DFT results

## orthorhombic WMg2SrN4 [#31], neutral magnesium self-interstitial, 32-atom cell, μi = μi(pure element)
LDA results
remark: doubtful: it includes the strain energy of another functional's geometry
formation energy: 3.63 eV

## triclinic GaAsS3Se [#1], neutral arsenic vacancy defect, 36-atom cell, μi = μi(pure element)
MACE-MPA-0 (machine-learned potential) results
formation energy: 1.12 eV

## cubic Fe4MnW [#216], neutral tungsten vacancy defect, 24-atom cell, μi = μi(pure element)
GGA-PBEsol results
formation energy: 4.17 eV

## ZrRhCuSi2 [I-4m2], neutral Cu vacancy, 25-atom cell, from the pure elements
PET-OMat-S (machine-learned potential) results
formation energy: 0.67 eV

## hexagonal Sn2Al3FeY3 [#189], neutral antisite iron on the tin sublattice, 27-atom cell, μi = μi(pure element)
SOGGA results
remark: doubtful: it includes the strain energy of another functional's geometry
formation energy: 3.29 eV

## LaPd7 [Fm-3m], neutral La interstitial, 32-atom cell, Pd-rich
BEEF-vdW results
remark: doubtful: it includes the strain energy of another functional's geometry
formation energy: 7.17 eV

## tetragonal La2AsSe [#123], neutral lanthanum vacancy defect (next to 2 As and 4 Se), 32-atom cell, μi = μi(pure element)
GGA-PBEsol results
remark: doubtful
formation energy: 3.37 eV

## BaSrCa2Pt [P4/mmm], neutral B interstitial, 30-atom cell, from the pure elements
HSE06 results
remark: doubtful: it includes the strain energy of another functional's geometry
formation energy: 1.68 eV

## trigonal Al5InAs3Sb3 [#156], neutral arsenic vacancy defect (next to 4 Al), 36-atom cell, μi = μi(pure element)
GGA-PBEsol results
formation energy: 3.40 eV

## ZrIr5P [P4/mmm], neutral P vacancy, 28-atom cell, from the pure elements
PET-MAD-S 1.6 (machine-learned potential) results
formation energy: 4.49 eV

## InGa5AsSb5 [P2], neutral Ga vacancy (site 1 of 3), 24-atom cell, from the pure elements
OFR2 results
remark: doubtful: it includes the strain energy of another functional's geometry
formation energy: 2.14 eV

## tetragonal LiRbSe [#129], neutral interstitial hydrogen, 24-atom cell, μi = μi(pure element)
PBEsol+D3(BJ) results
remark: doubtful: it includes the strain energy of another functional's geometry
formation energy: 1.92 eV